| crystal | symmetry | case | functional | remark | highest zone-center phonon frequency [cm⁻¹] |
|---|---|---|---|---|---|
| trigonal ScAl6GaAs8 | P3m1 | - | PET-MAD-S 1.6 (machine-learned potential) | without LO-TO splitting | 388 |
| cubic Co2GaGe | Fm-3m | - | BEEF-vdW | without LO-TO splitting | 209 |
| Co2Al2Si | P-3m1 | - | HSE06 hybrid DFT | without LO-TO splitting | 394 |
| GaAl2Bi3 | P3m1 | - | PET-OMat-S (machine-learned potential) | without LO-TO splitting | 278 |
| tetragonal Ti2Ir2Co2ZnAl | P-4m2 | - | GGA-PBEsol | without LO-TO splitting | 366 |
| monoclinic C6F4S4 | P21/c | - | PET-MAD-S 1.6+D3(BJ) (machine-learned potential) | without LO-TO splitting | 1713 |
| monoclinic C6H4S4 | P21/c | - | rVV10 | without LO-TO splitting | 3140 |
| hexagonal CaZnPH | P63mc | - | SevenNet-l3i5 (machine-learned potential) | without LO-TO splitting | 1352 |
| monoclinic FePd8Cu2 | C2/m | - | EAM (force field) | without LO-TO splitting | 215 |
| triclinic C7H10NO5P | P-1 | at 2 GPa | r²SCAN+D3(BJ) | without LO-TO splitting | 3257 |
| orthorhombic NbWMo4 | Cmmm | - | SevenNet-0 (machine-learned potential) | without LO-TO splitting | 196 |
| rhombohedral PbMg4SSe4 | R3m | - | MACE-MPA-0 (machine-learned potential) | without LO-TO splitting | 324 |
| Ir2Co2PtAl5 | C2/m | - | PET-OMat-S (machine-learned potential) | without LO-TO splitting | 360 |
| trigonal Cu2Ga2Sn | P-3m1 | - | HSE12 | without LO-TO splitting | 165 |
| Nb5Cu2 | I4/mmm | - | PET-OMat-S (machine-learned potential) | without LO-TO splitting | 222 |
| trigonal ordered Hf1.5Ti0.5TaN3 | P3m1 | - | MACE-MPA-0 (machine-learned potential) | without LO-TO splitting | 620 |
| hexagonal LaGa2 | P6/mmm | -2% uniaxial strain along [1-100] | r2SCAN meta-GGA | without LO-TO splitting | 257 |
| rhombohedral HgInPSe | R3m | - | GGA-PBEsol | without LO-TO splitting | 300 |
| MnNi7 | P-6m2 | - | MACE-MPA-0 (machine-learned potential) | without LO-TO splitting | 276 |
| cubic NbMo | Pm-3m | - | PET-OMAD-S (machine-learned potential) | without LO-TO splitting | 246 |
| tetragonal V5CrFe4 | P4/mmm | - | PET-OMat-S (machine-learned potential) | without LO-TO splitting | 329 |
| rhombohedral calcium nitride chloride (Ca2NCl) | R-3m | +4.5% shear strain between [1-100] and [11-20] | GGA-PBEsol | without LO-TO splitting | 438 |
| trigonal Ba2CN2H2 | P-3m1 | - | AM05 | without LO-TO splitting | 2074 |
| rhombohedral NiIn2AlO6 | R3 | - | CHGNet 0.3.0 (machine-learned potential) | without LO-TO splitting | 548 |
| cubic plutonium monosilicide (PuSi) | F-43m | - | HISS | not the ground state; doubtful; without LO-TO splitting | 142 |
| orthorhombic Ti3Cr5 | Cmmm | - | PET-OMat-S (machine-learned potential) | without LO-TO splitting | 278 |
| Ni3AgInBi | P-6m2 | - | HSE06 hybrid DFT | without LO-TO splitting | 202 |
| Pt6Te5S | R32 | - | SevenNet-0 (machine-learned potential) | without LO-TO splitting | 137 |
| CaMnF6 | P312 | - | PET-OMat-S+D3(BJ) (machine-learned potential) | without LO-TO splitting | 584 |
| monoclinic Au2HgSiSTe3 | Cm | - | GGA-PBEsol | without LO-TO splitting | 479 |
| LiAgIn2Se4 | I-4 | - | HISS | without LO-TO splitting | 322 |
| trigonal Ca2MgO3 | P-3m1 | - | rigid-ion Morse (force field) | without LO-TO splitting | 626 |